DFT results

Mg3La4Sn (R-3m), constrained to the Mg3Y4Sn lattice
functional: GGA-PBEsol
electronic DOS in a window of about ±0.2 eV centered on the Fermi energy: 0.809 states/eV per atom

CaMg2La (Fm-3m)
functional: HSE06
electronic DOS in a window of about ±0.2 eV centered on the Fermi energy: 0.727 states/eV per atom
average electron speed at the Fermi level: 4.736 10⁵ m/s

Sc4ZrCd5 (P4/mmm)
functional: HSE06
electronic DOS in a window of about ±0.2 eV centered on the Fermi energy: 0.600 states/eV per atom
Voigt–Reuss–Hill shear modulus: 38.62 GPa
aggregate Young's modulus Y (VRH): 99.12 GPa
single-crystal elastic constant C11: 97.98 GPa
single-crystal elastic constant C12: 65.40 GPa
single-crystal elastic constant C13: 65.55 GPa

CrPt7 (I4/mmm)
functional: revTPSS
electronic DOS in a window of about ±0.2 eV centered on the Fermi energy: 1.349 states/eV per atom
spin polarization near the Fermi level: 34.56 %
largest atomic spin magnetic moment: 2.688 Bohr magnetons

In4BiS3 (I4/mmm), at 6 GPa
functional: r²SCAN
electronic DOS in a window of about ±0.2 eV centered on the Fermi energy: 0.329 states/eV per atom

Ca2W2N5 (C2/m)
functional: r²SCAN
electronic DOS in a window of about ±0.2 eV centered on the Fermi energy: 0.176 states/eV per atom

Sr2Pt3AuGa4 (P-4m2), -1% biaxial strain in the (001) plane
functional: LAK
electronic DOS in a window of about ±0.2 eV centered on the Fermi energy: 0.464 states/eV per atom

Ti5Ta (P-62m), -2.4% uniaxial strain along [0001]
functional: mTASK
electronic DOS in a window of about ±0.2 eV centered on the Fermi energy: 1.160 states/eV per atom

V3Al2C2N3 (R3m), constrained to the V3Cr2C2N3 lattice
functional: LDA
electronic DOS in a window of about ±0.2 eV centered on the Fermi energy: 0.405 states/eV per atom

VPtTe4 (P2/m)
functional: LDA
electronic DOS in a window of about ±0.2 eV centered on the Fermi energy: 0.670 states/eV per atom
spin polarization near the Fermi level: 51.75 %
largest atomic spin magnetic moment: 1.470 Bohr magnetons

L12 Fe3Ga (Pm-3m), +0.75% uniaxial strain along [111]
functional: LDA (VWN)
electronic DOS in a window of about ±0.2 eV centered on the Fermi energy: 0.634 states/eV per atom
average electron speed at the Fermi level: 2.557 10⁵ m/s
spin polarization near the Fermi level: 1.85 %
largest atomic spin magnetic moment: 2.274 Bohr magnetons
measured: unstrained Fe3Ga (Fm-3m): ordered moment 2.18 μB (for Fe, 298 K, site D)

VCu8 (I4/mmm)
functional: GGA-PBEsol
remark: not the ground state
electronic DOS in a window of about ±0.2 eV centered on the Fermi energy: 0.757 states/eV per atom
spin polarization near the Fermi level: 31.82 %
Voigt–Reuss–Hill shear modulus: 47.58 GPa
aggregate Young's modulus Y (VRH): 130.0 GPa
single-crystal elastic constant C11: 256.0 GPa
single-crystal elastic constant C12: 78.71 GPa

BiTe (Fm-3m), (001)-plane biaxial strain: -0.75%
functional: r2SCAN+D3(BJ)
electronic DOS in a window of about ±0.2 eV centered on the Fermi energy: 0.738 states/eV per atom
average electron speed at the Fermi level: 12.42 10⁵ m/s
E(ε) − E(0): 1.507 meV atom⁻¹
mean in-plane stress σ∥ (positive = tensile): -1.044 GPa

PbGe3C2 (P3m1), (11-20)-plane biaxial strain: -0.75%
functional: r2SCAN+D3(BJ)
electronic DOS in a window of about ±0.2 eV centered on the Fermi energy: 0.102 states/eV per atom

Pt2NiSi3 (R3m), -3% biaxial strain in the (11-20) plane
functional: HSE06
electronic DOS in a window of about ±0.2 eV centered on the Fermi energy: 0.315 states/eV per atom
E(ε) − E(0): 15.18 meV atom⁻¹
mean in-plane stress σ∥ (positive = tensile): -4.986 GPa

Hf2PdN (Cmcm), uniaxial strain ε = +1% along [100]
functional: HSE12s
electronic DOS in a window of about ±0.2 eV centered on the Fermi energy: 0.525 states/eV per atom

FeCoPt2 (P4/mmm)
functional: GGA-PBEsol
electronic DOS in a window of about ±0.2 eV centered on the Fermi energy: 0.774 states/eV per atom
average electron speed at the Fermi level: 3.846 10⁵ m/s
spin polarization near the Fermi level: -43.08 %
largest atomic spin magnetic moment: 2.974 Bohr magnetons
magnetocrystalline anisotropy energy E_MCA (positive favors an easy axis): 0.823 meV atom⁻¹
magneto-crystalline anisotropy energy (MAE) per volume (positive values favour an easy axis): 10.02 MJ/m³

Rb4PtAs2 (R-3m)
functional: LDA
electronic DOS in a window of about ±0.2 eV centered on the Fermi energy: 0.893 states/eV per atom
Voigt–Reuss–Hill shear modulus: 8.29 GPa
aggregate Young's modulus Y (VRH): 22.11 GPa
single-crystal elastic constant C11: 34.18 GPa
single-crystal elastic constant C12: 18.99 GPa
single-crystal elastic constant C13: 12.53 GPa

TaMnRh6 (P4/mmm)
functional: LDA
electronic DOS in a window of about ±0.2 eV centered on the Fermi energy: 0.950 states/eV per atom
spin polarization near the Fermi level: 35.09 %
largest atomic spin magnetic moment: 2.843 Bohr magnetons

YC (P-6m2)
functional: SOGGA11
electronic DOS in a window of about ±0.2 eV centered on the Fermi energy: 1.089 states/eV per atom
average electron speed at the Fermi level: 3.435 10⁵ m/s
relative energy E_rel (reference: Cmcm structure): 367.3 meV atom⁻¹

URuAl5 (P4/mmm)
functional: PBEsol+SOC
remark: not the ground state
electronic DOS in a window of about ±0.2 eV centered on the Fermi energy: 0.924 states/eV per atom
largest atomic spin magnetic moment: 1.049 Bohr magnetons
largest single-atom μ_orb (magnitude): 1.215 Bohr magnetons

Pb2TiTaO6 (P4/mmm)
functional: TPSS
electronic DOS in a window of about ±0.2 eV centered on the Fermi energy: 0.303 states/eV per atom
spin polarization near the Fermi level: 31.99 %
largest atomic spin magnetic moment: 0.518 Bohr magnetons

Co2WAl3 (P-4m2)
functional: SCAN
electronic DOS in a window of about ±0.2 eV centered on the Fermi energy: 0.897 states/eV per atom

Ge3Si4C3 (R3m)
functional: r²SCAN
electronic DOS in a window of about ±0.2 eV centered on the Fermi energy: 0.126 states/eV per atom

CoCu7 (P2/m), constrained to the AgCu7 lattice
functional: r²SCAN
electronic DOS in a window of about ±0.2 eV centered on the Fermi energy: 0.362 states/eV per atom
spin polarization near the Fermi level: -25.31 %
largest atomic spin magnetic moment: 1.853 Bohr magnetons

AuSb4 (I41/a)
functional: SCAN
electronic DOS in a window of about ±0.2 eV centered on the Fermi energy: 0.508 states/eV per atom

Mo2Ag2NiAl3 (P4mm)
functional: PBEsol+SOC
electronic DOS in a window of about ±0.2 eV centered on the Fermi energy: 0.752 states/eV per atom
largest atomic spin magnetic moment: 0.589 Bohr magnetons
largest single-atom μ_orb (magnitude): 0.030 Bohr magnetons

Cu2AuSn (P4/mmm)
functional: r²SCAN
electronic DOS in a window of about ±0.2 eV centered on the Fermi energy: 0.285 states/eV per atom

BaMn2Pb2 (I4/mmm), constrained to the BaMn2Sn2 lattice
functional: GGA-PBEsol
electronic DOS in a window of about ±0.2 eV centered on the Fermi energy: 0.374 states/eV per atom
largest atomic spin magnetic moment: 3.605 Bohr magnetons

Sc4P3S (Cmmm), +0.8% biaxial strain in the (100) plane
functional: vdW-DF-C09
electronic DOS in a window of about ±0.2 eV centered on the Fermi energy: 0.215 states/eV per atom
E(ε) − E(0): 1.631 meV atom⁻¹
mean in-plane stress σ∥ (positive = tensile): 1.724 GPa

T′-La2CuO4 (I4/mmm), +1.6% biaxial strain in the (100) plane
functional: optB88-vdW
electronic DOS in a window of about ±0.2 eV centered on the Fermi energy: 0.151 states/eV per atom

Y3InN (Pm-3m)
functional: GGA-PBEsol
remark: doubtful: two programs disagree under PBEsol
electronic DOS in a window of about ±0.2 eV centered on the Fermi energy: 0.378 states/eV per atom